Crystal & Symmetry & System & Functional & Remark & Result & measured \\
\hline
Sr$_2$HgZn$_2$(PO$_4$)$_2$(TeO$_3$)$_2$ & P2$_1$/c, monoclinic & - & HSE & - & calculated direct gap E$_g$^dir 4.68 eV & - \\
Hf$_3$As$_4$ & I$\bar{4}$3d, cubic & - & r2SCAN+rVV10 & - & surface energy weighted by Wulff facet area fractions 1.15 J m⁻²; equilibrium crystal shape (ECS) flatness 1; elongation ratio of the Wulff shape 1; equilibrium crystal shape (ECS) sphericity Ψ 0.981; ΔE$_f$ (5 nm particle) -0.765 eV atom⁻¹ & - \\
Li$_2$Ca & Fd$\bar{3}$m, cubic & - & r²SCAN & - & incompressibility 16 GPa & - \\
Cs$_2$ZrCl$_6$ & Fm$\bar{3}$m, cubic & - & r2SCAN+rVV10 & - & ρ 3.45 g/cm3; formation energy ΔE$_{cp}$ relative to the most competing phases -161 meV atom⁻¹; E$_{coh}$ 4.11 eV atom⁻¹ & density 3.33 g/cm³ (cubic) \\
Sc36CP12S24 & Pmm2 & no spin & r²SCAN & - & volume per atom 18.1 Å³/atom & - \\
RbC4O3N2H4I & P21/c & - & r²SCAN & - & ρ 2.51 g/cm3; formation energy ΔE$_{cp}$ relative to the most competing phases 84 meV atom⁻¹; E$_{coh}$ 4.73 eV atom⁻¹ & - \\
zabuyelite (Li$_2$CO$_3$) & - & (001) face & r2SCAN+rVV10 & - & surface energy σ 0.36 J m⁻² & - \\
Ba$_2$MoN$_3$ & Cmce, orthorhombic & - & r²SCAN & - & magnetic moment 0.00 Bohr magnetons per atom & - \\
BaCuSiTe$_3$ & Pc, monoclinic & - & r²SCAN & - & volume per atom 32.1 Å³/atom & - \\
TiVC$_2$ & R$\bar{3}$m, rhombohedral & - & DFT-LDA & - & volume per atom 9.1 Å³/atom & - \\
Ta$_2$Pt$_3$S$_8$ (110) surface & Pbam, orthorhombic & - & r2SCAN+rVV10 & - & surface energy σ 0.36 J m⁻² & - \\
heideite (FeTi$_2$S$_4$) & - & - & r²SCAN & with most of the surface rearranged & elongation ratio of the Wulff shape 1.08; equilibrium crystal shape (ECS) flatness 1.162; Wulff area fraction of the main facet family 54 %; surface energy weighted by Wulff facet area fractions 0.52 J m⁻²; ΔE$_f$ (5 nm particle) -1.251 eV atom⁻¹; equilibrium crystal shape (ECS) sphericity Ψ 0.84 & - \\
Tb$_2$MnSbO$_7$ & Imma, orthorhombic & - & r2SCAN+U & - & E$_f$ -2.88 eV atom⁻¹ & - \\
K2Ag2GeSe4 & Fddd & - & DD-r2SCANH with spin-orbit coupling & - & calculated band gap 2.53 eV & K2Ag2GeSe4 (orthorhombic): band gap 2.0 eV \\
MgV$_3$O$_6$ & P1, triclinic & - & r2SCAN+U & - & O vacancy formation energy E$_{vac}$ at the surface 3.84 eV & - \\
chalcopyrite CdGeAs2 & I-42d & interstitial N & r2SCAN, against HSE06's band edges & - & donor energy level below the bottom of the conduction band 0.38 eV; depth of the deepest CTL from the closest band edge 0.06 eV & - \\